First-principles data

With DFT (PBEsol), we obtain for Al8 As4 N1 Sb3 (#156) (at 1.5 GPa) a density of states within about 0.4 eV of the Fermi level of 0.088 states/eV per atom.
Calculations on Hf1 Si4 Ti3 (#31) (Pmn21 order with 20% unlike pairs) with r2SCAN meta-GGA yield a density of states within about 0.4 eV of the Fermi level of 0.347 states/eV per atom and an energy relative to the P21/m order with 30% unlike pairs of -6.381 meV/atom.
With DFT (PBE), we obtain for B7 Re1 Y3 (#63) (remark: doubtful) a density of states within about 0.4 eV of the Fermi level of 0.274 states/eV per atom.
With DFT (PBEsol), we obtain for Ge1 Si3 Ti2 (#13) (+3% biaxial strain in the (001) plane) a density of states within about 0.4 eV of the Fermi level of 0.361 states/eV per atom, an energy relative to the unstrained cell of 21.78 meV/atom and a mean in-plane stress, positive in tension of 7.923 GPa.
Calculations on WRuO4 (Pmmm) with WC (remark: doubtful: the average over energy may be far from the value at the Fermi level itself, and can even change the other way) yield a density of states within about 0.4 eV of the Fermi level of 0.500 states/eV per atom.
With DFT-LDA, we obtain for Ag3 Co1 Cu2 Sn6 (#164) (+2% uniaxial strain along [11-20]) a density of states within about 0.4 eV of the Fermi level of 0.467 states/eV per atom.
With DFT (PBE), we obtain for fct CoPt (no spin) a density of states within about 0.4 eV of the Fermi level of 2.204 states/eV per atom and an energy relative to the ferromagnetic start of 324.8 meV per Co atom.
Calculations on Ni8Ge5Si3 (Pm) (+4.5% shear strain between [100] and [010]) with r2SCAN meta-GGA yield a density of states within about 0.4 eV of the Fermi level of 0.294 states/eV per atom.